formula, symmetry, method, net moment [μB per atom]
Mg2Rh3Al2, "P4/mmm, No. 123", r²SCAN, 0.00
LiCoO2, "P63/mmc, No. 194", r2SCAN+U, 0.00
InGa3Se4, "Pm, No. 6", r2SCAN+rVV10, 0.00
TiSiAs4O14, "C2, No. 5", r2SCAN+D4, 0.00
Ba2B2O5, "P-1, No. 2", r2SCAN+rVV10, 0.00
Re2Al3Si, "P4mm, No. 99", GGA-PBEsol, 0.00
L10 ZrHg, -, LDA, 0.00
defect chalcopyrite HgGa2Te4, I-4, r2SCAN+rVV10, 0.00
LiAg2H3S3, "Cm, No. 8", r²SCAN, 0.00
In(SH)S, P3m1, r²SCAN, 0.00
Tl2Cr2O7, P-1, r2SCAN+rVV10, 0.00
LiCu2As2, I4/mmm, r²SCAN, 0.00
Li2LaSbSe4, "C2, No. 5", r²SCAN, 0.00
BaGeN2, Cmce, r²SCAN, 0.00
CsZrBrCl6, "P-1, No. 2", r²SCAN, 0.00
Hf2CAs, "P63/mmc, No. 194", r²SCAN, 0.00